| formula | symmetry | theory | mean atomic volume [Å³ per atom] |
|---|---|---|---|
| hexagonal V3AsSe3 | P63/m, No. 176 | DFT-r2SCAN | 21 |